| Compound | Theory | Remark | Result |
|---|---|---|---|
| 1L-GaSe/1L-PtO2 | HSE06 with r²SCAN's spin-orbit shift | - | computed band gap of PtO2 3.429 eV; computed band gap of GaSe 2.983 eV |
| Ni(111)/AlN(11−20) interface | r²SCAN+rVV10 | - | separation between the metal and substrate slabs 1.95 Å |
| rhombohedral Zr3O(10-11) on a tetragonal CaGeN2(001) substrate | r²SCAN+rVV10 | this method failed a lab check: work of separation | work of interfacial separation 3.74 J/m^2 |
| film of cubic Ta(100) on rhombohedral Ga2O3(01-12) | r²SCAN+rVV10 with HSE06 band edges | this method failed a lab check: a barrier's change between two metals on one substrate | electron barrier height 0.64 eV; hole barrier height 4.00 eV |